AlYBa<sub>2</sub>O<sub>5</sub> [Imma, no. 74] was studied in PBEsol (remark: doubtful), where its hole conductivity effective mass (directional harmonic mean) equals 0.794 m₀.
Within rVV10, ordered VS<sub>0.5</sub>Se<sub>0.5</sub>Te [P3m1, no. 156] is found to have a c<sub>13</sub> of 16.60 GPa, a c<sub>33</sub> of 47.30 GPa, a c<sub>44</sub> of 10.87 GPa, a maximum site-projected spin moment of 1.196 μB and a Poisson's ratio (Voigt–Reuss–Hill average) of 0.301.
Within HSE06, NaMg2InSe4 [I-42m] is found to have a volume of 28.4 Å3/atom.
H<sub>4</sub>SnP<sub>2</sub>F<sub>2</sub> [C2/m, no. 12] was studied in rVV10, where its lowest Γ-point phonon frequency excluding acoustic modes (imaginary reported as negative) equals 38.45 cm⁻¹.